Calculated properties

Cu2HfSc (Fm-3m, No. 225) by DFT (r2SCAN) -> density 8.66 g/cm³, energy above competing phases 61 meV/atom, cohesive energy 4.71 eV/atom, states at Fermi level 0.81 per eV per atom
Ca2Ba (P-3m1, No. 164) by DFT (r2SCAN) -> density 2.44 g/cm³, energy above competing phases 42 meV/atom, states at Fermi level 1.08 per eV per atom
GaGe2P (I-42d) by G0W0@r2SCAN (with r2SCAN's spin-orbit coupling added) -> theoretical least direct gap by G0W0 with spin-orbit coupling 1.23 eV, theoretical excess of the least direct gap over the band gap by G0W0 with spin-orbit coupling 0.24 eV
Th4TiGe4MoN14 (P1) by hybrid DFT (HSE06) -> net magnetic moment 0.0 μB/atom
Zn4NiO5 (P1) by r2SCAN+U -> density 5.64 g/cm³, energy above competing phases 81 meV/atom
AlScF6 (R-3, No. 148) by DFT (r2SCAN) -> theoretical band gap 7.5 eV
Bi3CaO6 (R-3, No. 148) by DFT (r2SCAN) -> density 7.90 g/cm³, energy above competing phases 93 meV/atom, cohesive energy 4.15 eV/atom, states at Fermi level 0.25 per eV per atom
WAl6Sr4O16 (I-4, No. 82) by hybrid DFT (HSE06) -> theoretical band gap 5.2 eV
Be2Li3NaF8 (Ima2, No. 46) by DFT (r2SCAN) -> net magnetic moment 0.0 μB/atom
Sn4Ir4Ti3Hf (P-43m, No. 215) by DFT (r2SCAN) -> shear modulus 43 GPa, Young's modulus 119 GPa
SnPd3O8 (Pmn21, No. 31) by hybrid DFT (HSE06) -> theoretical band gap 1.6 eV
SnGaInMgN4 (Pc, No. 7) by r2SCANh -> volume 13 Å³/atom
NaYCd2Te4 (P-3m1) by r2SCAN+rVV10 -> density 5.31 g/cm³, energy above competing phases 42 meV/atom, cohesive energy 3.27 eV/atom
Rb2MoO4 (P-3m1) by a learned potential, harmonic, on a structure that the potential relaxed and DFT didn't -> lowest optical phonon at Γ (negative if imaginary) by a learned potential -61 cm⁻¹, highest phonon at Γ without the LO shift by a learned potential 925 cm⁻¹, lowest phonon among the waves that double the cell (negative if imaginary) by a learned potential -58 cm⁻¹, most imaginary phonon (negative, or 0 if there is none) by a learned potential -61 cm⁻¹, top of the phonon spectrum by a learned potential 950 cm⁻¹
SnS (Pnma) by HSE06+D3 (remark: with a line 81% as strong at 187 cm⁻¹) -> frequency of the strongest infrared line in HSE06 150 cm⁻¹
CoPbSiO4 (Cc, No. 9) by r2SCAN+U -> shear modulus 30 GPa, Young's modulus 79 GPa
Mg4YKS6 (R-3m, No. 166), temperature: 300, mass of: Y, mass: 175.0 by Boltzmann equation in r2SCAN, with Y's mass set to 175 -> mean lattice thermal conductivity at 300 K by the Boltzmann equation in r2SCAN, with one element's mass changed 8.25 W/(m K), lattice thermal conductivity in its best direction at 300 K by the Boltzmann equation in r2SCAN, with one element's mass changed 11.30 W/(m K), lattice thermal conductivity in its worst direction at 300 K by the Boltzmann equation in r2SCAN, with one element's mass changed 2.16 W/(m K), ratio of the best direction's lattice thermal conductivity to the worst's at 300 K by the Boltzmann equation in r2SCAN, with one element's mass changed 5.24, mean lattice thermal conductivity with one isotope of each element at 300 K by the Boltzmann equation in r2SCAN, with one element's mass changed 8.45 W/(m K), mean width of the phonons, as a share of their frequency, at 300 K by the Boltzmann equation in r2SCAN, with one element's mass changed 1.08 %
PrCsS2 (R-3m, No. 166) by DD-RSH-CAM (remark: 4f levels left out) -> theoretical excess of the least direct gap over the band gap by DD-RSH-CAM 0.39 eV
VS3 (Pnnm, No. 58) by DFT (r2SCAN) -> volume 19 Å³/atom
trirutile-type MgBi2O6, temperature: 300, grain: 50, mass of: Mg, mass: 209.0 by Boltzmann equation in r2SCAN, with Mg's mass set to 209 -> mean lattice thermal conductivity at 300 K by the Boltzmann equation in r2SCAN, with one element's mass changed 12.45 W/(m K), lattice thermal conductivity in its best direction at 300 K by the Boltzmann equation in r2SCAN, with one element's mass changed 12.60 W/(m K), lattice thermal conductivity in its worst direction at 300 K by the Boltzmann equation in r2SCAN, with one element's mass changed 12.14 W/(m K), ratio of the best direction's lattice thermal conductivity to the worst's at 300 K by the Boltzmann equation in r2SCAN, with one element's mass changed 1.04, mean lattice thermal conductivity with one isotope of each element at 300 K by the Boltzmann equation in r2SCAN, with one element's mass changed 13.01 W/(m K), mean width of the phonons, as a share of their frequency, at 300 K by the Boltzmann equation in r2SCAN, with one element's mass changed 1.12 %
TlPF6 (R-3m, No. 166) by hybrid DFT (HSE06) -> theoretical band gap 7.0 eV
ThLa2H6 (I4/mmm, No. 139) by DFT (r2SCAN) -> theoretical band gap 0.0 eV
Hf3Ti (P63/mmc), wavelength: 633, thickness: 10 by r2SCAN, from the optical spectrum -> plasma energy of the free electrons 3.87 eV
KCo2Sb2 (I4/mmm) by DFT (r2SCAN) -> largest atomic moment 1.61 μB, magnetisation 0.00 T, size of the spin polarisation at Fermi level 0.00 %